## (110) Y3Zn2Ga surface in P4/mmm, No. 123, 9.9 Å film
WC results
electronic DOS in a window of about ±0.2 eV centered on the Fermi energy: 1.043 states/eV per atom

## LaYNi2Ge4 in Amm2, No. 38
PBEsol results
electronic DOS in a window of about ±0.2 eV centered on the Fermi energy: 0.432 states/eV per atom
arithmetic mean of the Voigt and Reuss shear moduli: 53.37 GPa
polycrystalline Young's modulus (Hill): 137.5 GPa
Voigt-Reuss-Hill Poisson ratio ν_VRH: 0.288
longitudinal sound speed in the polycrystalline material: 4.946 km/s
transverse wave speed cT in a polycrystalline solid: 2.700 km/s

## (101) Hf2Ge surface in I4/mcm, No. 140, 6.1 Å film
PBEsol results
electronic DOS in a window of about ±0.2 eV centered on the Fermi energy: 0.953 states/eV per atom

## (110) La4PdAg3 surface in P4/mmm, No. 123, 13.2 Å film
PBEsol results
remark: doubtful
electronic DOS in a window of about ±0.2 eV centered on the Fermi energy: 1.001 states/eV per atom

## (10-10) Sc8Te surface in P-62m, No. 189, 14.5 Å film
vdW-DF2 results
electronic DOS in a window of about ±0.2 eV centered on the Fermi energy: 1.560 states/eV per atom

## Nb2CN in Imm2, (100) surface, 7.4 Å film
PBEsol results
electronic DOS in a window of about ±0.2 eV centered on the Fermi energy: 0.712 states/eV per atom

## (100) Ti5ZnGa2 surface in I4/mmm, No. 139, 4.0 Å film
HISS results
electronic DOS in a window of about ±0.2 eV centered on the Fermi energy: 0.674 states/eV per atom

## RhIr2Te6 in C2/m, No. 12
WC results
electronic DOS in a window of about ±0.2 eV centered on the Fermi energy: 0.263 states/eV per atom

## W2NiB2 in Immm
HSE12s results
electronic DOS in a window of about ±0.2 eV centered on the Fermi energy: 0.218 states/eV per atom

## W3RuIr2 in P4/mmm
optB86b-vdW results
electronic DOS in a window of about ±0.2 eV centered on the Fermi energy: 0.660 states/eV per atom

## (100) CuSbSe surface in Pmn21, No. 31, 5.7 Å film
r²SCAN results
electronic DOS in a window of about ±0.2 eV centered on the Fermi energy: 0.206 states/eV per atom

## (110) BaY2Ag3 surface in P4/mmm, No. 123, 5.2 Å film
r²SCAN results
remark: doubtful
electronic DOS in a window of about ±0.2 eV centered on the Fermi energy: 1.023 states/eV per atom

## Pd3Au4Cu in C2/m, (010) surface, 8.0 Å film
LDA results
electronic DOS in a window of about ±0.2 eV centered on the Fermi energy: 0.568 states/eV per atom

## (100) ZrPd7As2 surface in I4/mmm, No. 139, 8.1 Å film
PBEsol results
electronic DOS in a window of about ±0.2 eV centered on the Fermi energy: 0.488 states/eV per atom

## YCo2BGe, (100) surface slab, about 7 Å thick (on the ordered crystal's own axes), with Pt for the outermost Co
BLYP results
electronic DOS in a window of about ±0.2 eV centered on the Fermi energy: 0.529 states/eV per atom

## (010) La3PtCu surface in C2/m, No. 12, 8.1 Å film
SG4 results
electronic DOS in a window of about ±0.2 eV centered on the Fermi energy: 1.067 states/eV per atom